[harmonic phonons in HSE06 (as a correction to r²SCAN's)] Sr6YAl(BO3)6 in R-3: rms vibrational amplitude of strontium along a single axis at 298 K with the HSE06 hybrid functional = 0.086 Å, average vibrational frequency of Sr (HSE06) = 133 cm-1
[r²SCAN+rVV10] orthorhombic Sb3 Te1 Y4 in Pmmm: elastic shear modulus = 42 GPa, E = 104 GPa
[r²SCAN+rVV10] triclinic K2 O2 Sn1 in P-1: crystal density = 3.59 g/cm³, energy relative to the most stable decomposition products = -7 meV per atom, cohesive energy (E_coh) = 3.78 eV/atom
[r²SCAN+rVV10] rhombohedral As1 Ga1 S1 Zn1 in R3m: lattice contribution to the thermal conductivity at room temperature, maximized over direction (Boltzmann equation, r2SCAN functional) = 22.78 W/m-K
[r2SCAN meta-GGA] tetragonal Au2 Mn1 in I4/mmm (remark: the magnetic order is undecided): magnetic moment per atom = 1.41 μ_B/atom [lab value: saturation moment per atom 1.16 μB (in a saturating field, field-induced ferromagnetic state, above 20 kOe)]
[r2SCAN meta-GGA] orthorhombic Ag5 Ga1 Pd6 in Immm: phonon-limited resistivity at room temperature along the most conductive direction (r2SCAN, with any spin-orbit correction) = 3.29 μΩ·cm
[G0W0 from r²SCAN] monoclinic Ag1 Ca2 Pt1 in P21/m: G0W0 electron lifetime at 2 eV = 5.1 fs, hot-electron inelastic mean free path at 2 eV calculated with G0W0 = 1.7 nm, hot-electron inelastic mean free path at 5 eV calculated with G0W0 = 0.4 nm, G0W0 hole lifetime at 2 eV = 9.8 fs, inelastic mean free path (IMFP) of 2 eV holes from G₀W₀ = 1.9 nm
[r²SCAN+rVV10] tetragonal As4 Cd1 In2 Si1 in I-42m: crystal density = 5.38 g/cm³, energy relative to the most stable decomposition products = 4 meV per atom, cohesive energy (E_coh) = 3.23 eV/atom
[r2SCAN meta-GGA] tetragonal Dy1 Fe2 Si2 in I4/mmm (remark: 4f moments left out): magnetic moment per atom = 1.00 μ_B/atom
[Boltzmann equation in PET-OMat, on a structure that the potential relaxed and DFT didn't] rhombohedral Ni3 O8 Sr1 Zn1 in R-3m, temperature: 300: fractional contribution of the wave-like channel to κ_ph at room temperature from the BTE using a machine-learning potential (MLP) = 7.48 %, four-phonon scattering fraction for heat-carrying phonons at room temperature (BTE, MLIP) = 3.3 %, phonon MFP at 50% of cumulative κ_L at room temperature from the Boltzmann transport equation with an MLIP = 12.3 nm, κ_L along a at room temperature (MLIP, BTE) = 6.20 W/m-K, κ_ph,b (300 K, MLIP + BTE) = 6.20 W/m-K, κ_ph ∥ c (300 K, BTE, ML potential) = 3.79 W/m-K
[r2SCAN meta-GGA] cubic Co2 N1 Ta4 in Fd-3m: largest site-resolved magnetic moment = 1.34 Bohr magnetons, magnetic polarization J = 0.36 T, modulus of the electron spin polarization P(E_F) = 59 %, min(E_non-FM) − E_FM = 61 meV per magnetic atom
[r²SCAN+rVV10] Sr3P2 in I-42d: elastic shear modulus = 24 GPa, E = 60 GPa